[PBE0] alpha-alumina (#167), Hf–La defect pair (Hf_Al–La_Al): transition level above valence band (+2/+1) = 0.83 eV, transition level above valence band (+1/0) = 7.02 eV, transition level above valence band (0/-1) = 7.76 eV
[r²SCAN with HSE06 band edges] NaNdTiO4 (P4/nmm), Na on Nd's site (remark: The perfect crystal gains by a distortion that a defect or a carrier set off in another calculation, so it is probably unstable at 0 K, and these numbers are for the undistorted form; 4f levels left out): transition level above valence band (-1/-2) = 1.30 eV, transition level below conduction band (-1/-2) = 2.98 eV
[HSE06] chalcopyrite copper gallium diselenide, native Se interstitial (Seᵢ): transition level above valence band (+1/0) = 0.09 eV, transition level below conduction band (+1/0) = 1.33 eV
[r2SCAN] alpha-quartz germanium dioxide, F–vacancy defect pair (F_O–V_Ge) (remark: a lower state of F_O–v_Ge(+2) may be missing; F_O–v_Ge(+1) can rearrange into a lower defect; F_O–v_Ge can rearrange into a lower defect): transition level above valence band (+2/+1) = 1.02 eV
[r²SCAN with HSE06 band edges] Cs₂UO₉P₂ (#59), vanadium at the U position: transition level above valence band (+1/0) = 1.39 eV, transition level below conduction band (+1/0) = 2.96 eV, transition level above valence band (0/-1) = 1.46 eV, transition level below conduction band (0/-1) = 2.89 eV
[r²SCAN+rVV10 with HSE06 band edges] CaAl2Si2-type BaMg2As2 (P-3m1), interstitial Ba (remark: further charges may be stable): transition level above valence band (+2/+1) = 1.57 eV, transition level below conduction band (+2/+1) = 0.10 eV, transition level above valence band (+1/0) = 1.64 eV, transition level below conduction band (+1/0) = 0.03 eV
[DD-RSH-CAM] 4H-silicon carbide, Li at the Si position (Li_Si), 2a (0, 0, 0): transition level above valence band (+1/0) = 0.46 eV, transition level below conduction band (+1/0) = 2.90 eV, transition level above valence band (0/-1) = 1.35 eV, transition level below conduction band (0/-1) = 2.01 eV, transition level above valence band (-1/-2) = 1.76 eV, transition level below conduction band (-1/-2) = 1.60 eV
[HSE06] IrSbTe (#198), Sb vacancy (V_Sb) (remark: further charges may be stable): transition level above valence band (+1/0) = 0.55 eV, transition level below conduction band (+1/0) = 0.71 eV
[PBE0] zinc oxide, Ag–Na defect pair (Ag_Zn–Na_Zn): transition level above valence band (0/-1) = 1.01 eV, transition level above valence band (-1/-2) = 2.20 eV
[PBE0] monoclinic HfO2 (P21/c), vacancy of Hf next to a vacancy of O (remark: the host may rearrange around v_Hf–v_O(+1); the host may rearrange around v_Hf–v_O(0)): transition level above valence band (+1/0) = 1.81 eV
[HSE06] C₆H₄CsNO₃ (#14), Cl at the O position (Cl_O), atomic position 4e: 0.14, 0.49, 0.16: transition level above valence band (+1/0) = 1.90 eV, transition level below conduction band (+1/0) = 1.87 eV, transition level above valence band (0/-1) = 3.75 eV, transition level below conduction band (0/-1) = 0.03 eV
[HSE06] In₂CdGeAs₄ (#121), Al at the Ge position (Al_Ge): transition level above valence band (0/-1) = 0.02 eV, transition level below conduction band (0/-1) = 0.45 eV